Calculated properties

An O atom (bonded to 2 Ga and 1 Zn at 1.86 to 1.92 Å) in amorphous InGaZnO4 generated with a cooling rate of 270 K/ps (melt-quench model no. 6, without defects) was studied in HSE06 on r2SCAN geometries (remark: such values missed their lab check; a learned potential made the glass), where its ¹⁷O QCC (C_Q) equals 4.67 MHz.

the Si atom adsorbed on Si–Ti-terminated C49-TiSi2(001) (ideal bulk-truncated surface) was studied in r2SCAN + transition-state theory with r2SCAN vibrations (remark: this method missed its lab check on pure metals' adatoms; this ideal face wouldn't be stable in equilibrium), where its log10 D_defect (cm²/s) at 300 °C, ∥ [100] equals -6.3.

A surface O atom (bonded to Ru, and to B of the adsorbate; 0.9 Å above the adsorbate-free surface's top heavy atom) beside reacted BH3 (split into BH2 (on O and Ru) and H (on Ru)) on Ru(0001), with a quarter layer of O in hcp hollows (2×2) (coverage 0.99 per nm²) was studied in r2SCAN ΔSCF on r2SCAN+rVV10 geometries (remark: its lab check passed, but had no case like this; other products may be lower), where its binding energy of the O 1s photoemission line (zero at the Fermi level, calibrated using one measured line) equals 529.37 eV.

the gas-phase dissociation ScI2(OH)⁺ (rearranged) → ScI2 + OH⁺ was studied in ωB97M-V//ωB97X-D3(BJ) (remark: not checked against measurements; unsure, as CCSD(T) disagrees), where its energy of dissociation at 0 K equals 9.36 eV.

a free-standing (211) film of 5 cation layers cut from antipolar orthorhombic (Pbca) HfO2 (indexed on a 10.0 × 5.2 × 5.0 Å cell, at +1.5% biaxial strain, bare) was studied in one-shot HSE06 on r2SCAN+rVV10 orbitals and geometries (remark: not checked against measurements; the k-mesh can miss a band edge), where its ionization energy averaged over both surfaces equals 7.71 eV, its EA (average of both surfaces) equals 2.18 eV and its computed energy gap (counting any surface states) equals 5.5 eV.

The initial uptake of TaCl5 after the inhibitor aniline (100 Pa; a full layer wherever it stays) on pristine Cu(111) against a methylated amorphous SiO2 model of SiOCH bearing 2.8 Si-CH3 and 1.4 OH groups per nm² (10 Pa precursor partial pressure) was studied in transition-state theory on r2SCAN+rVV10 (no better than guessing on published processes) (remark: this method missed its lab check on sticking probabilities; first steps on ideal surfaces, not a film's selectivity; one patch of a glass that a learned potential made; the limits are for a further step that takes 1 s or no time; the slab may have a lower form; this approach missed its lab check on selectivity; uptake on SiOCH is rough), where its lower bound on log10 of the ratio of uptake rates, Cu(111) to SiOCH, at 400 °C equals -0.2, its lower bound on log10 of the ratio of uptake rates, Cu(111) to SiOCH, at 550 °C equals -2.3, its upper limit of log10(R_Cu(111)/R_SiOCH) for uptake at 400 °C equals 2.0 and its upper limit of log10(R_Cu(111)/R_SiOCH) for uptake at 550 °C equals 2.5.

Within LAK on r2SCAN geometries, a Ga atom (neighbours O at 1.83, 1.90 and 1.90 Å; nearest metal Ga at 2.99 Å; 1.69 Å from the defect) with the most spin in its sphere at an O vacancy (charge +1; the missing O was bonded to 3 Ga; nearest metals Ga at 1.7 Å, Ga at 1.7 Å, Zn at 3.1 Å, Ga at 3.3 Å and Zn at 3.3 Å) in a-In–Ga–Zn–O with cation ratio In:Ga:Zn = 1:3:2 (remark: a learned potential made the glass; this form is never the stable one in HSE06) is found to have a spin-up minus spin-down s-electron count in the atomic PAW sphere of 0.103 electrons, an α minus β p-electron population in the atom's PAW sphere of 0.102 electrons and an on-site d spin population (PAW sphere) of 0.007 electrons.

Within r2SCAN, an O atom (bonded to 4 In; 3.07 Å from the defect) at interstitial H (charge -1; as H on metal; nearest metals In at 1.9 Å, In at 2.0 Å, In at 2.9 Å, In at 3.1 Å and In at 3.1 Å) in amorphous In2O3 (remark: such values missed their lab check; a learned potential made the glass; usually not the lowest form at this charge) is found to have a ¹⁷O QCC (C_Q) of -2.12 MHz and an EFG tensor asymmetry of 0.63.

Sc5Cl8 (C2/m) was studied in optB88-vdW//rev-vdW-DF2 (remark: not checked against measurements; has imaginary modes; open d shells are described poorly without a U), where its Gibbs free energy of formation at 200 °C from solid Sc and Cl2 gas at 1 bar (harmonic approximation) equals -1.791 eV atom⁻¹, its Gibbs free energy of formation at 300 °C from solid Sc and Cl2 gas at 1 bar (harmonic approximation) equals -1.742 eV atom⁻¹ and its Gibbs free energy of formation at 400 °C from solid Sc and Cl2 gas at 1 bar (harmonic approximation) equals -1.694 eV atom⁻¹.

Within ωB97M-V//r2SCAN+rVV10, the reaction N-H* + N-Hf(NMe2)3* → (N)2Hf(NMe2)2* + HNMe2 (later ligand exchange; following N-H* + Hf(NMe2)4 → N-Hf(NMe2)3* + HNMe2; the grafted Hf is bonded to one NH and one NH2 of the surface) on β-phase Si3N4(0001) with surface group densities of 6.0 nm⁻² (NH2) and 6.0 nm⁻² (NH) (1.50 nm² surface cell) (remark: r2SCAN+rVV10 missed its lab check on barriers) is found to have a reaction barrier of 0.73 eV, a ΔE‡_rev (adsorbed products) of 0.82 eV and a max(E_j − E_i) over all states i and later states j of the reaction path, including the desorbed state of 0.86 eV.

the aqueous species Ce(NH3)(OH)(H2O)6²⁺ (distorted square antiprismatic, doublet) was studied in ωB97M-V/SMD//B3LYP-D4 with no outer waters, where its Wiberg bond order of the Ce–NH3 bond equals 0.33, its Wiberg index W_Ce–OH equals 0.95, its lowest Ce–OH2 Wiberg bond index equals 0.21 and its highest Wiberg bond index (WBI) between Ce and a coordinated water molecule equals 0.29.

Within r2SCAN, Cl_O in amorphous Ga-Zn oxide (Ga:Zn = 1:1) (where the host O had one 1.79 Å bond to Ga and two bonds to Zn of 1.90 and 1.95 Å) (remark: a learned potential made the glass; not checked against measurements; one site in one model) is found to have an energy of the oxygen vacancy filling reaction with half a molecule of Cl2 (defect charge 0 unfilled and +1 filled, Fermi level at the conduction band minimum, negative if favoured) of -1.76 eV and an energy of the oxygen vacancy filling reaction with half a molecule of Cl2 (defect charge +2 unfilled and +1 filled, Fermi level at the conduction band minimum, negative if favoured) of -2.98 eV.

an unsupported 4-cation-layer (001) slab cleaved from ferroelectric o-Hf0.5Zr0.5O2 (Pca21) (polar c axis, alternating Hf/Zr planes, (1×2) surface cell, 1 O²⁻ added to the positive face and as many removed from the negative face per 53 Å²) was studied in HSE06 on r2SCAN+rVV10 geometries (remark: not checked against measurements; it may have no barrier to the lower form; rough, as the bare film leaves this phase; only metastable), where its surface charge-pair formation energy E_f with respect to the clean film (per pair, negative when favoured) equals 3.177 eV.

Within r2SCAN, Ge-doped monoclinic ZrO2 (P21/c) with 3.12% of cation sites doped and uncompensated O vacancies on 3.12% of O sites (zero stress, one Zr31GeO62 special quasirandom structure (SQS)) (remark: not checked against measurements) is found to have a computed energy gap (counting any defect levels) of 1.5 eV.

Within HSE06//r2SCAN+rVV10, the reaction HF(g) → HF(surface, split or whole) on reconstruction of the F-bearing fluorinated (-111) facet of m-ZrO2, after HF adsorption (0.8 molecules nm⁻²) (1.33 nm² surface cell) (remark: not checked against measurements; a rebuilt layer, which a real surface needn't reach) is found to have an integral reaction energy at this coverage, averaged from zero coverage of -0.77 eV.

the gas-phase dissociative electron attachment e⁻ + EtSH → CH3CHSH + H⁻ (parent molecule: ethanethiol) was studied in ωB97M-V//ωB97X-D3(BJ) (remark: not checked against measurements), where its thermochemical threshold E_th(0 K) equals 3.19 eV.

Within PBEsol, the band of the scissor of NH2 bonded to Si (3 modes per cell) at the reacting site after the step N-H* + MoO2Cl2 → N-MoO2Cl* + HCl on Si(100)-2×1 saturated with one NH2 and one H per dimer (NH2 groups aligned on one side of the row) (cell area 1.2 nm²) (remark: not checked against measurements; the product may have lower forms; rough, from few k-points) is found to have an infrared intensity per cell, sum of the two in-plane polarizations of 14 km/mol.

gaseous IrMeF3 (name: trifluoro(methyl)iridium) was studied in r2SCAN-D4//ωB97X-D3(BJ) (remark: a ground state's spin is unsure), where its ΔE_el(quartet → doublet) equals 0.27 eV.

gaseous Ni(dmae)2 (dmae: 2-dimethylaminoethoxo) was studied in r2SCAN-D4//PBE0-D3(BJ) (remark: a ground state's spin is unsure), where its singlet → triplet spin-state energy ΔE equals 20.8 kJ mol⁻¹.

Within ωB97M-V//ωB97X-D3(BJ), gaseous Ga(iPr)2⁻ (anion of: diisopropylgallium) is found to have a multiplicity of the electronic ground state of 1.

P on Ga's site in zinc-blende GaSb (F-43m) (with the pure elements as reservoirs) was studied in r2SCAN+rVV10 with HSE06 band edges (remark: an unsure finite-size correction; not checked against measurements), where its formation energy for E_F in the middle of the band gap equals 2.14 eV and its preferred defect charge q with the electron chemical potential at mid-gap equals 1 e.

Within binary-encounter-Bethe (BEB) theory on Hartree-Fock orbitals with an ωB97M-V threshold, gaseous CoCp(CNMe) (name: (cyclopentadienyl)(methyl isocyanide)cobalt) (remark: not checked against measurements; Hartree-Fock's electronic state may differ from DFT's) is found to have an electron-impact ionization rate constant (Maxwellian EEDF, T_e = 2 eV) of 1.2e-15 m³/s, an electron-impact ionization rate constant (Maxwellian EEDF, T_e = 3 eV) of 6.5e-15 m³/s, an electron-impact ionization rate constant (Maxwellian EEDF, T_e = 5 eV) of 3.1e-14 m³/s and an electron-impact ionization rate constant (Maxwellian EEDF, T_e = 10 eV) of 1.4e-13 m³/s.

Within r2SCAN+rVV10, the reaction [C6H4N3]* + HfCl4 → Cl* + [C6H4N3]HfCl3 at a full inhibitor layer of benzotriazole (bound by benzotriazole + OH* → C6H4N3* + H2O; 2.1 per nm²) on OH-terminated amorphous SiO2 (4.1 OH nm⁻²) (1.45 nm² supercell) (remark: an unconfirmed saddle; one patch of a glass that a learned potential made; the slab has a lower form) is found to have a d(Hf–N) of the reacting pair at the TS of 2.15 Å, a d(Cl–Si) of the reacting pair at the TS of 2.14 Å, a d(Hf–Cl) of the reacting pair at the TS of 4.14 Å and a d(N–Si) of the reacting pair at the TS of 3.31 Å.

Within HSE06-D3(BJ)//r2SCAN+rVV10, the etch step (*Si)2(*SiH)GeH + H2O(g) → (*Si)(*SiH)GeH(OH) + *SiH (H2O breaking the Ge-Si back bond) on Si0.5Ge0.5(100)-(2×1), with one H on each dimer atom (initial first coordination shell of one Ge: H at 1.54 Å and Si at 2.40, 2.41, 2.44 Å, in-plane cell area 1.22 nm²) (remark: not checked against measurements; one random arrangement of the alloy) is found to have a reactant adsorption energy before reaction (negative means binding) of -0.23 eV and a ΔE_rxn (separated reactants → product) of 0.77 eV.